DFT results

Formula  Symmetry  Method  avg. Bader vol. (K) [Å^3]  avg. Bader vol. (Pb) [Å^3]  avg. Bader vol. (Np) [Å^3]  avg. Bader vol. (S) [Å^3]
K3Pb2NpS6  C2/m, No. 12  r2SCAN+rVV10  21.2  24.9  18.4  32.4